First-principles data

crystal  symmetry  system  method  remark  result
4H-silicon carbide  P63mc  Pt_Si defect, Si(h) site, total magnetization 1 μ_B (q = +1) and 2 μ_B (q = 0)  HISS  the spin is unsure; such values missed their lab check  relaxation energy (charge +1, from the geometry of charge 0) 0.32 eV; Huang Rhys factor (charge +1, from the geometry of charge 0) 5.2; effective phonon energy (charge +1, along the +1/0 configuration coordinate) 51 meV; relaxation energy (charge 0, from the geometry of charge +1) 0.33 eV; Huang Rhys factor (charge 0, from the geometry of charge +1) 5.2; effective phonon energy (charge 0, along the +1/0 configuration coordinate) 54 meV
SiH3SiHSiH3* dissociation to SiH3SiH* + SiH3* on NiSi2(111)-Si  -  -  RPBE//rev-vdW-DF2  -  activation barrier from the adsorbed reactant 0.68 eV
amorphous Si3N4, surface groups: 4.3 NH2/nm² + 4.3 NH/nm²  -  reaction N-H* + Ti(NMe2)4 → N-Ti(NMe2)3* + HNMe2 (Ti(NMe2)4 = tetrakis(dimethylamido)titanium) at a full inhibitor layer of acetic acid (bound by AcOH + NH2* → C2H3O2* + NH3; 4.3 per nm²), less one molecule per cell,, 1.16 nm² supercell, gas pressure 10 Pa  transition-state theory on rev-vdW-DF2//r2SCAN+rVV10  not checked against measurements; from a constrained structure, not a true saddle; its edge-sharing tetrahedra may be unusually reactive; one patch of a glass that a learned potential made; the slab has a lower form; with estimated vibrations  log10 of the net rate per site in s⁻¹, ignoring competing reactions (150 °C) -7.2; log10 of the net rate per site in s⁻¹, ignoring competing reactions (250 °C) -6.6; log10 of the net rate per site in s⁻¹, ignoring competing reactions (350 °C) -6.2
CHCCH adsorbed on Si-terminated PtSi(011) (axes b < a < c)  -  -  rev-vdW-DF2  -  shortest bond from adsorbate C to surface Si 1.90 Å; C-H bond length within the adsorbate 1.09 Å; longest C-C bond length within the adsorbate 1.32 Å